crystal  space group  system  method  remark  result
beta-gallium(III) oxide  C2/m  Zn_{Ga}–Ge_{Ga}, charge 0, on the Ga site with 4 O at 1.84 to 1.87 Å, atom: O with 1 Ge at 1.74 Å, 1 Ga at 1.94 Å and 1 Zn at 1.97 Å, 1.7 Å from the defect  PBEsol ΔSCF on r2SCAN geometries  such values missed their lab check  O 1s BE shift referenced to the same crystallographic site in the pristine host 0.15 eV; O 1s binding energy minus its site-averaged value in the defect-free lattice 0.26 eV
gallium zinc oxide (amorphous, 5 Ga per 1 Zn)  -  O atom (neighbours Ga at 1.80 Å (which has 4 O), Ga at 1.92 Å (6 O), Zn at 1.95 Å (4 O)), defect-free, quenched sample 7  r2SCAN ΔSCF  not checked against measurements; a learned potential made the glass  E_B(O 1s) − ⟨E_B(O 1s, defect-free film)⟩ -0.34 eV
HfO2 on Si(001)  -  O atom (bonded to 3 Hf at 1.96 to 2.20 Å; 4.5 Å from the defect's centre; 2.2 Å into the amorphous HfO2 from the interface) at an O vacancy (charge 0; 2.7 Å into the amorphous HfO2 from the interface) in a stack  r2SCAN ΔSCF on HSE06 geometries  atoms' shifts narrowly missed their lab check; one small model of the interface  ΔBE (O 1s, same atom, with defect minus without) 0.03 eV
HfO2/SiO2 (IL)/Si(001)  -  O atom (bonded to 2 Si at 1.64 to 1.65 Å with an angle of 144°; 3.6 Å from the defect's centre; 2.4 Å into the amorphous SiO2 from the Si/SiO2 interface at the channel's lower face) at an O vacancy (charge 0; 0.2 Å into the Si from the Si/SiO2 interface at the channel's lower face) in a stack  r2SCAN ΔSCF on HSE06 geometries  atoms' shifts narrowly missed their lab check; one small model of the interface  ΔBE (O 1s, same atom, with defect minus without) 0.04 eV
amorphous In-Ga-Zn-O (In:Ga:Zn = 3:1:1)  -  O atom (neighbours Ga at 1.88 Å (which has 4 O), Zn at 2.14 Å (4 O), In at 2.14 Å (5 O), In at 2.18 Å (6 O); 2.6 Å from the defect) at an O vacancy (charge 0; the missing O was bonded to 2 In and 2 Zn; nearest metals Zn at 1.4 Å, Zn at 1.5 Å, In at 2.4 Å, In at 2.6 Å and Zn at 3.6 Å)  HSE06 ΔSCF on r2SCAN geometries  not checked against measurements; a learned potential made the glass  E_B(O 1s) − ⟨E_B(O 1s, defect-free film)⟩ 0.47 eV
amorphous In-Ga-Zn oxide (In:Ga:Zn = 1:2:1)  -  O atom (neighbours Ga at 1.88 Å (which has 4 O), Zn at 1.98 Å (4 O), Zn at 2.04 Å (4 O), In at 2.48 Å (6 O)), defect-free, quenched sample 6  LAK ΔSCF on r2SCAN geometries  not checked against measurements; a learned potential made the glass  E_B(O 1s) − ⟨E_B(O 1s, defect-free film)⟩ 0.01 eV
amorphous In-Ga-Zn-O (In:Ga:Zn = 3:1:2)  -  hydroxyl's O at interstitial H (charge -1; with two electrons trapped on metals)  HSE06 ΔSCF on r2SCAN geometries  a learned potential made the glass; without the cell's charged background, about 0.2 eV higher per unit of positive charge; most sites may ionize in a larger cell; some sites aren't minima in HSE06; some sites include a lasting rearrangement of the glass; most sites are probably less stable than at charge +1  site-averaged oxygen 1s core-electron binding energy shift (ΔCEBE) for the 3 sites bonded to 1 indium and 2 zinc atoms, relative to the oxygen mean in the defect-free film 0.93 eV
indium gallium oxide (amorphous, 1 In per 1 Ga)  -  O atom (neighbours Ga at 1.89 Å (which has 4 O), Ga at 1.93 Å (4 O), Ga at 1.97 Å (5 O); 2.45 Å from the defect) at an O vacancy holding two H (charge 0; as two H on metals; the missing O was bonded to 3 Ga; nearest metals Ga at 1.6 Å, Ga at 2.1 Å, Ga at 2.4 Å, In at 3.3 Å and Ga at 3.4 Å)  LAK ΔSCF on r2SCAN geometries  not checked against measurements; a learned potential made the glass; includes a lasting rearrangement of the glass  E_B(O 1s) − ⟨E_B(O 1s, defect-free film)⟩ 1.03 eV
nitrided SiO2 on the polar faces of 4H-SiC  -  O atom (bonded to 2 Si at 1.61 to 1.62 Å with an angle of 136°; 2.2 Å from the defect's centre; 2.2 Å into the amorphous SiO2 from the interface at the C face (000-1) of 4H-SiC) at an O vacancy (charge 0; 3.4 Å into the amorphous SiO2 from the interface at the C face (000-1) of 4H-SiC) in a stack  PBEsol ΔSCF on HSE06 geometries  atoms' shifts narrowly missed their lab check; one small model of the interface  O 1s XPS peak shift toward higher binding energy from the average position inside the amorphous SiO2 before the defect is introduced -0.33 eV; initial-state part of ΔE_B(O 1s) w.r.t. the mean E_B of interior sites in amorphous SiO2 with the defect absent -0.05 eV; O 1s binding energy shift arising from final-state effects, relative to the average line inside the amorphous SiO2 in the absence of the defect -0.28 eV
hydroxylated (-111) surface of monoclinic ZrO2 with 4.5 bridging OH groups per nm²  -  O atom (bonded to C and Si; one of 3 alike) of intact adsorbed (3-aminopropyl)triethoxysilane, coverage 0.75 per nm²  PBEsol ΔSCF on r2SCAN+rVV10 geometries  not checked against measurements; a bond of the surface opens  core-level O 1s binding-energy shift (relative to O bonded to C and Si in gaseous APTES) 0.26 eV
clean (111) surface of copper  -  O atom (in CO; bonded to C; one of 2 alike) of the adsorbed product of the step Co(C5H5)(CO)* → Co(C5H5)* + CO* (earlier: CoCp(CO)2 dissociates at its bond to CO), coverage 1.14 per nm²  r2SCAN ΔSCF on r2SCAN+rVV10 geometries  not checked against measurements; may be in another magnetic state; the product may have lower forms  ΔE_B(O 1s) + Φ(adsorbate-free surface), relative to gaseous (C5H5)Co(CO)2, O bonded to C -2.81 eV; initial-state part of the O 1s shift (relative to O bonded to C in gaseous CoCp(CO)2, after adding the adsorbate-free surface's work function) 0.61 eV; final-state (screening) part of the O 1s shift (relative to O bonded to C in gaseous CoCp(CO)2, after adding the adsorbate-free surface's work function) -3.42 eV
amorphous HfO2 between W(110) electrodes with 6.2 more O per nm²  -  O atom (bonded to 2 W at 2.14 to 2.15 Å and 2 Hf at 2.26 to 2.40 Å; 3.1 Å from the defect's centre; 1.5 Å into the amorphous HfO2 from the electrode's outer plane) at N on O's site (1.3 Å outside the electrode's outer plane) in a stack  r2SCAN ΔSCF  atoms' shifts narrowly missed their lab check; one small model of the interface; the stack has a lower, rebuilt form; the shift's zero is unsure by a few tenths of an eV  O 1s core-level shift (CLS) referenced to the average binding energy 3 to 5.5 Å from the metal in amorphous HfO2 with the defect absent -0.31 eV
4H-silicon carbide  P6_3mc  Sc_{Si}–O_{C}, 4H polytype, charge -1, on the C site with 4 Si at 1.88 to 1.90 Å and the Si site with 4 C at 1.88 to 1.89 Å, atom: O with 2 Si at 1.67 to 1.68 Å and 1 Sc at 2.11 Å, part of the defect  HSE06 ΔSCF on r2SCAN geometries  such values missed their lab check  O 1s XPS chemical shift vs. O on the C site (q = +2) -2.84 eV
cubic indium(III) oxide  -  Zn_{In}–C_{O}, charge +3, on the In site with 6 O at 2.13 to 2.23 Å, atom: O with 1 C at 1.29 Å and 2 In at 2.28 to 2.35 Å, 1.3 Å from the defect  HSE06 ΔSCF on r2SCAN geometries  such values missed their lab check  ΔBE(O 1s) vs. defect-free bulk 3.43 eV
orthorhombic Hf0.5Zr0.5O2(100) on amorphous SiO2  -  O atom (bonded to 2 Hf at 2.14 to 2.30 Å and 2 Zr at 2.21 to 2.33 Å; 4.6 Å from the defect's centre; 2.3 Å into the orthorhombic Hf0.5Zr0.5O2 from the interface) at an O vacancy (charge 0; 1.9 Å into the amorphous SiO2 from the interface) in a stack  r2SCAN ΔSCF on HSE06 geometries  atoms' shifts narrowly missed their lab check; one small model of the interface; the alloy is an ordered stand-in  ΔBE (O 1s, same atom, with defect minus without) 0.00 eV
(0001) face of hexagonal-phase La2O3 after hydroxylation, with OH at an areal density of 10.0 nm⁻²  -  O atom (in C6H17N2OZr; bonded to H and Zr, and to La of the surface; accepting an H bond from O) of the adsorbed product of the step O-Zr(NEtMe)3* + H2O → O-Zr(NEtMe)2(OH)* + HNEtMe (earlier: Zr(NEtMe)4 binds at O-H and loses NEtMe as HNEtMe), coverage 0.83 per nm²  r2SCAN ΔSCF on r2SCAN+rVV10 geometries  its lab check passed, but had no case like this; one of several forms of this termination; the surface is metastable, as it has a lower form; the substrate's O line converged slowly; the product may have lower forms; a little less sure, as it converged slowly  XPS chemical shift of O 1s from the substrate component 2.97 eV; final-state relaxation term in BE(O 1s) − BE(substrate O 1s) 1.40 eV